First-principles data

a-ZrO$_{2}$ covered by IrSn by r2SCAN with HSE06 band edges (remark: a learned potential made the glass; doubtful) → p-SBH 3.58 eV
a-Al$_{2}$Ti$_{2}$O$_{7}$ on top of GaN by r2SCAN with hybrid band edges (remark: a learned potential made the glass) → valence band offset (barrier for holes) 1.24 eV
a-HfSiO$_{4}$ covered by Pt$_{3}$Pd by r2SCAN with HSE06 band edges (remark: a learned potential made the glass; doubtful) → p-SBH 3.29 eV
Y3Pt on amorphous Al2O3 by r2SCAN with HSE06 band edges (remark: a learned potential made the glass; doubtful) → p-SBH 4.98 eV
a-HfSiO$_{4}$ covered by Sc by r2SCAN with HSE06 band edges (remark: a learned potential made the glass; doubtful) → p-SBH 5.20 eV
a-Al$_{2}$O$_{3}$ covered by Ir$_{3}$Sr by r2SCAN with HSE06 band edges (remark: a learned potential made the glass; doubtful) → p-SBH 4.70 eV
W(100)/single-layer Bi$_{2}$Te$_{3}$ junction by r2SCAN+rVV10 with HSE06 band edges (remark: the sheet didn't stay whole; this method failed a lab check: a barrier's change between two contacts, against spectra) → p-SBH 1.36 eV
In(101) deposited on CsPbCl$_{3}$(110), coincidence cell 3 by r2SCAN+rVV10 with HSE06 band edges (remark: this method failed a lab check: a barrier's change between two metals on one substrate) → p-SBH 1.41 eV
a-HfO$_{2}$ covered by Pt$_{3}$Be by r2SCAN with HSE06 band edges (remark: a learned potential made the glass; doubtful) → p-SBH 3.06 eV
Ru(11$\bar{2}$0)/single-layer Bi$_{2}$Se$_{3}$ junction by r2SCAN+rVV10 with HSE06 band edges (remark: the sheet didn't stay whole; this method failed a lab check: a barrier's change between two contacts, against spectra) → p-SBH 1.41 eV
a-LaLuO$_{3}$ on top of 4H-SiC by r2SCAN with hybrid band edges (remark: a learned potential made the glass) → valence band offset (barrier for holes) 2.04 eV
amorphous PTaO5 on GaN by r2SCAN with hybrid band edges (remark: a learned potential made the glass) → valence band offset (barrier for holes) 1.10 eV